- MnB [Cmcm], (001) surface, 4.4 Å film: LDA near-Fermi-level density of states (DOS, window half-width ≈ 0.2 eV) 0.526 states/eV per atom, spin polarisation of the electronic states near the Fermi level -31.64 %, maximum site-projected spin moment 3.021 μ_B
- tetragonal WPt₄(110) surface [I4/m], 4.4 Å thick film: optB86b-vdW near-Fermi-level density of states (DOS, window half-width ≈ 0.2 eV) 1.120 states/eV per atom
- LaRhGe, (112̄0) surface slab, roughly 8 angstroms thick, using the ordered phase's crystallographic axes, outermost germanium atoms replaced by lead: PBEsol near-Fermi-level density of states (DOS, window half-width ≈ 0.2 eV) 0.764 states/eV per atom
- monoclinic Pd₈AuZn₂(100) surface [C2/m], 13.1 Å thick film: HSE06 near-Fermi-level density of states (DOS, window half-width ≈ 0.2 eV) 0.504 states/eV per atom
- orthorhombic BaCu₂Si(100) surface [Pmmn], 4.2 Å thick film: r2SCAN near-Fermi-level density of states (DOS, window half-width ≈ 0.2 eV) 0.647 states/eV per atom
- Nb6WMo5 [Immm], (001) surface, 20.3 Å film: LDA near-Fermi-level density of states (DOS, window half-width ≈ 0.2 eV) 0.740 states/eV per atom
- monoclinic BaCuSn(110) surface [C2/m], 8.3 Å thick film: PBEsol near-Fermi-level density of states (DOS, window half-width ≈ 0.2 eV) 0.524 states/eV per atom
- tetragonal LaCo₄B₄(001) surface [P4₂/n], 3.8 Å thick film: HSE06 near-Fermi-level density of states (DOS, window half-width ≈ 0.2 eV) 0.416 states/eV per atom